First-principles data

| formula | space group | functional | surface energy [J m-2] |
|---|---|---|---|
| Li2TlAl(111) slab | #216 | r2SCAN | 0.5 |